At the mBEEF level, BiY3O7 (Cmcm, #63) (remark: doubtful: it includes the strain energy of another functional's geometry) shows a formation energy from the elements of -3.04 eV per atom.
According to DFT-PBEsol, La3Ru2Al3 (C2/m) (remark: without LO-TO splitting) has a highest Γ-point phonon frequency of 338 cm^-1.
According to DFT (LDA), AlMo4GeC2 (P-6m2, #187) (at the lattice parameters of Nb4AlGeC2) has a DOS near EF (about ±0.2 eV) of 0.613 states/eV per atom.
At the SG4 level, In6SnTe10 (R-3m, #166) shows a DOS near EF (about ±0.4 eV) of 0.385 states/eV per atom.
According to AM05, GaTa6Si (P-6m2, #187) has a DOS near EF (about ±0.2 eV) of 1.236 states/eV per atom.
According to v2-sregTM, Au3CoTi4 (P4/mmm, #123) (remark: doubtful) has a total magnetic moment per atom of 0.45 Bohr magnetons per atom.
According to r2SCAN+rVV10, V2Ca3O7 (I4/mmm, #139) has a DOS near EF (about ±0.4 eV) of 0.292 states/eV per atom.
According to DFT-PBEsol, GaIn4N5 (I4/m, #87) (-1.6% [100] uniaxial strain) has an atomic volume of 11.9 Å3/atom.
According to SCAN, Sn4Ag2Au (C2/m, #12) has a DOS near EF (about ±0.2 eV) of 0.379 states/eV per atom.
At the DFT (LDA) level, Sc5Sb4S (Immm, #71) (-2.4% [010] uniaxial strain) shows a DOS near EF (about ±0.2 eV) of 0.284 states/eV per atom.
At the r2SCAN+rVV10 level, MoWSi3C5 (R3m, #160) (remark: doubtful: it includes the strain energy of another functional's geometry) shows a formation energy from the elements of 0.14 eV per atom.
According to DFT-PBEsol, CoFeTa10 (I4/mmm, #139) has a DOS near EF (about ±0.4 eV) of 0.945 states/eV per atom and a largest single-site spin moment (m_max) of 0.055 Bohr magnetons.